Simulation summary

compound, symmetry, case, method, result
BaLaSn2Ge2, P-3m1, -, SCAN+rVV10, mean density of states in a window of roughly ±0.2 eV centred on EF 0.470 states/eV per atom
ordered Ga0.75Al0.25As0.25Sb0.75, P3m1, "-3% uniaxial strain along [11-20], other dimensions held", r2SCAN, "mean density of states in a window of roughly ±0.2 eV centred on EF 0.020 states/eV per atom; strain energy Es 8.591 meV atom⁻¹; uniaxial stress (+ tensile, − compressive) -3.455 GPa"